Simulation summary

Crystal; Space group; System; Theory; Remark; Result
MoO2Br* on Si-terminated t-MoSi2(112); -; -; rev-vdW-DF2; "this method missed its lab check on binding energies; the surface itself rearranges"; "free energy of adsorption with harmonic vibrational contributions at 200 °C and 10 Pa -3.39 eV; free energy of adsorption with harmonic vibrational contributions at 300 °C and 10 Pa -3.09 eV; free energy of adsorption with harmonic vibrational contributions at 400 °C and 10 Pa -2.79 eV"
gaseous TaCl3(StBu); -; name: (tert-butanethiolato)trichlorotantalum; ωB97M-V//ωB97X-D3(BJ); not checked against measurements; adiabatic ionisation potential (AIP) 6.80 eV
Gd/Ce co-doped HfO2 (12.5/6.25 cat.%, antipolar o-phase, Pbca) with 3.12% of its O sites vacant for charge balance; -; cell and ions relaxed to zero stress, single Hf26Gd4Ce2O62 SQS cell; r2SCAN+rVV10; not checked against measurements; "smallest of the three pseudocubic lattice parameters 5.105 angstrom; median of the three pseudocubic lattice parameters 5.128 angstrom; long-axis lattice parameter of the pseudocubic cell 5.231 angstrom"
splitting of an adsorbed C2H4 molecule into 2 CH2 adspecies on Al/Ni-terminated NiAl(110); -; -; RPBE//rev-vdW-DF2; -; apparent activation barrier, referenced to the gas-phase reactant 1.61 eV
O-vacancy complex with 2 N in place of 2 neighboring O, near the interface between amorphous Al2O3 and the amorphous InGaZnO4 beneath it; -; a-Al2O3 side of interface 2, d = 0.4 Å; HISS; "one site in one model; shallow levels aren't counted; a nearby site is lower; a lower state of another sort isn't counted; the defect moves or rebonds away from this site; includes a wider rearrangement of the stack"; "equilibrium charge state for EF = E_VBM of a-InGaZnO4 4 e; stable charge state at the CBM of amorphous InGaZnO4 0.00 e"
clean W(110) single-crystal surface; -; ordered monolayer of the phosphonic acid C11H25O3P (R-PO(OH)2 → RPO3H* + ½ H2, R = undecyl), molecules packed at 3.54 per nm², 1 to a cell; rev-vdW-DF2; "this kind of calculation missed its lab check; such tilts were far too large"; angle between the chain axis and the surface normal 50 deg
gaseous B(OH2)⁻; -; singlet, in loosely held pieces, anion of: aquaboron; ωB97X-D3(BJ); -; internuclear separation R(B–O) 1.238 angstrom
the sublimation SnCl2(s) → SnCl2(g); -; chain structure, space group Pnma, 4 formula units per primitive cell; r2SCAN-D4//rev-vdW-DF2; the same calculation in rev-vdW-DF2 missed its lab check on differences between like compounds; "ΔE_sub (static, no vibrations) 126.1 kJ/mol; enthalpy of sublimation at 298 K 121.5 kJ/mol; DFT-D4 dispersion term in the electronic sublimation energy 27.6 kJ/mol"
interface model of orthorhombic HfO2(100) on a-SiO2; -; "added O atom (bonded to 1 Si at 1.59 Å and 1 Hf at 2.06 Å with an angle of 98°; 0.6 Å into the amorphous SiO2 from the interface) at interstitial O (charge -2; 0.6 Å into the amorphous SiO2 from the interface) in a stack"; r2SCAN ΔSCF on HSE06 geometries; "atoms' shifts narrowly missed their lab check; one small model of the interface; includes this model's interface dipole"; core-level O 1s binding-energy shift (relative to the mean line inside the orthorhombic HfO2 without the defect) -1.04 eV
monoclinic hafnium oxide; -; S substitutional on O, charge state -1, total spin 1/2, O site with CN = 3 (avg. O–Hf 2.08 Å), point group ≈ C1; DD-PBE0 on HSE06 geometries; -; "total net spin on hafnium atoms 0.67 electrons; total net spin on oxygen atoms 0.32 electrons; total net spin on sulfur atoms 0.01 electrons"
gaseous Al(acac)⁺; -; doublet, cation of: (acetylacetonato)aluminium; ωB97X-D3(BJ); -; "central atom–ligand distance d(Al–O) 1.754 angstrom; O–Al–O angle 99 deg"
the aqueous cleavage of the Si-N bond of Si(NH2)2F-NHSiH3 (a cluster model of silicon nitride) by F⁻; -; 2 further explicit waters, etchant at 1 mol/L, an alternative to the lowest path found, associative path; ωB97M-V/SMD//B3LYP-D4; "this method missed its lab check; ωB97M-V's Si-N barriers are far below those from measured etch rates"; ΔG‡ at 25 °C (maximum rise in G from the reactants or any prior minimum) 73.7 kJ/mol
β-Si3N4(0001) surface with 6.0 NH2 and 6.0 NH groups per nm²; -; "Cl atom (bonded to Hf; accepting an H bond from N; one of 3 alike) of intact adsorbed HfCl4, surface coverage 0.67 nm⁻²"; PBEsol ΔSCF on r2SCAN+rVV10 geometries; not checked against measurements; Cl 2p3/2 core-electron binding energy shift (ΔCEBE) relative to Cl bound to Hf in an isolated HfCl4 molecule -2.64 eV
cleavage of chlorine from surface-bound SiCl2F2, with SiClF2 and Cl both staying adsorbed, on CoSi2(111) terminated by silicon; -; -; RPBE//rev-vdW-DF2; the reactant is unbound in this method, so this means little; forward activation barrier from the adsorbed reactant 1.31 eV
ZnInGaO4 (indium gallium zinc oxide); R3m; Er substitutional on In, ordered structure, neutral charge state; HSE06 (partly with r2SCAN force constants) + T-matrix; "not checked against measurements; the real, disordered material conducts heat much less well"; phonon-scattering resonance frequency f_res 1.9 THz
C11b WSi2(110) / 4 atomic planes of bcc Ta(110) / C11b WSi2(110) junction; -; lowest layer named first, shared in-plane supercell holding 3:7:3 surface cells, peak strain 1.9%, angle between close-packed rows across the lower interface 6°, across the upper 6°; LAK + Landauer transport; "the same calculation in r2SCAN missed its lab check on sharp joins of pure metals; an idealized interface; sensitive to the cell, as the crystal has few channels"; "area-normalized resistance 9.96 fΩ m²; electron reflection coefficient R (mean) 56.8 %; Landauer conductance divided by cross-sectional area 0.05704 ×10¹⁵ S/m²"